r2SCAN+D3(BJ) run on corundum-type indium oxide in R-3c, P_O, 1 in 18 finished: net spin moment of the cell = 1.001 μB, largest spin moment on one atom = 0.516 μB
BEEF-vdW run on Sb8Se3 in C2/m, neutral Sb vacancy (site 1 of 4), 44-atom cell finished: density of states within about 0.4 eV of the Fermi level = 0.240 states/eV per atom
SevenNet-l3i5 (machine-learned potential) run on La3BiSe2 in P-3m1 finished: bulk modulus = 61 GPa
rMS-RPBEl run on Cs2KCr3Te6 in C2/m finished: net magnetic moment = 0.75 μB per atom
GGA-PBEsol run on Ca2Ru3O8 in P1, N substituting for O (site 7 of 8), 1 in 16 (remark: doubtful: the moment doesn't fit the electron count, so bands are partly filled on this k-mesh) finished: density of states within about 0.4 eV of the Fermi level = 0.474 states/eV per atom, spin polarisation near the Fermi level = -7.73 %, net spin moment of the cell = 2.65 μB, largest spin moment on one atom = 0.792 μB
rev-vdW-DF2 run on LaPd4Sn2 in P42/mnm finished: density of states within about 0.4 eV of the Fermi level = 0.583 states/eV per atom
GAM run on Hf6CoP2 in P31m finished: density of states within about 0.4 eV of the Fermi level = 0.654 states/eV per atom
r²SCAN run on La5Ga2Sn in I4/mcm, neutral La_Ga, 32-atom cell, from the pure elements finished: formation energy = 1.63 eV
r²SCAN run on Ca3ZnO4 in Pmn21, neutral V_O (site 2 of 3), 32-atom cell, from the pure elements finished: formation energy = 5.50 eV
r²SCAN run on Ti4TaCo5(110) in P4/mmm, 8.2 Å film (remark: doubtful) finished: calculated band gap = 0.00 eV
GGA-PBEsol run on HfTa2C2 in Immm, neutral Ta_Hf, 35-atom cell finished: density of states within about 0.4 eV of the Fermi level = 0.328 states/eV per atom
r²SCAN run on Ag4Au5Cu6 in R3 finished: calculated band gap = 0.00 eV
HSE run on Ti3W3Al2C4 in P3m1 finished: density of states within about 0.4 eV of the Fermi level = 0.359 states/eV per atom, shear modulus (Hill average) = 142.1 GPa, Young's modulus (Hill average) = 351.5 GPa, elastic constant C11 = 412.3 GPa, elastic constant C12 = 131.0 GPa, elastic constant C13 = 136.5 GPa
HSE run on Mg2Cd4SeTe5 in Pmm2, Cu_Mg (site 2 of 2), 1 in 4 (remark: doubtful: it includes the strain energy of another functional's geometry) finished: substitution energy = 2.60 eV
GGA-PBEsol run on V2MoFe in Fm-3m, Ru substituting for Fe, 1 in 8 finished: substitution energy = -0.29 eV
r2SCAN+rVV10 run on Sr8Ca in I4/mmm, (100) surface, 12.4 Å film (remark: doubtful) finished: density of states within about 0.2 eV of the Fermi level = 1.403 states/eV per atom
GGA-PBEsol run on NiBi2O6(001) in P42/mnm, 14.7 Å film finished: density of states within about 0.2 eV of the Fermi level = 0.427 states/eV per atom, spin polarisation near the Fermi level = -12.83 %, largest spin moment on one atom = 0.710 μB
r²SCAN run on TiV2Mo(110) in Fm-3m, 4.3 Å film finished: work function = 4.30 eV
HSE run on AgSnBi(100) in I4mm, 8.4 Å film (remark: doubtful: it includes the strain energy of another functional's geometry) finished: surface energy = 0.46 J/m²
PET-MAD-S 1.6 (machine-learned potential) run on RbYIn2I6 in R3 finished: formation energy = -1.34 eV per atom
r²SCAN run on NaIn2GaI4 in P2/m finished: calculated widest gap near the Fermi level = 1.586 eV, calculated gap between filled and empty levels = 1.586 eV
HSE06+D3(BJ) run on Ti2Sn3Se10 in C2/m, two-dimensional crystal, 2 layers finished: calculated band gap = 0.00 eV
HSE run on ZrPd6Au2(100) in C2/m, 16.8 Å film finished: work function = 4.73 eV
HSE run on Sc6Bi2Se11S in Pm (remark: doubtful: it includes the strain energy of another functional's geometry) finished: energy of mixing from Sc3BiS6 and Sc3BiSe6 in the P21/m structure = -3.352 meV/atom